DFT results

monoclinic HfO₂ in P2₁/c, Moᵢ, charge +3, spin 1/2, about C1 symmetry, nucleus: O with 1 Mo at 2.04 Å and 4 Hf at 2.13 to 2.50 Å, 2.04 Å from the atom with the most spin
functional: HSE
isotropic ¹⁷O HFCC: -4.75 MHz
anisotropic ¹⁷O hyperfine coupling constant b (A∥ = a + 2b): -6.03 MHz
¹⁷O nuclear quadrupole coupling e²Qq/h: -2.91 MHz
electric field gradient asymmetry parameter: 0.84
Voronoi atomic spin population ρ: 0.041 electrons
PAW-sphere s spin population of the atom: 0.001 electrons

alpha-quartz SiO₂, B_Si, charge 0, spin 1/2, about C1 symmetry, nucleus: O with 1 Si at 1.66 Å, with the most spin
functional: PBEsol on HSE06 geometries
isotropic ¹⁷O HFCC: -21.8 MHz
anisotropic ¹⁷O hyperfine coupling constant b (A∥ = a + 2b): -118 MHz
¹⁷O nuclear quadrupole coupling e²Qq/h: -13.4 MHz
Voronoi atomic spin population ρ: 0.816 electrons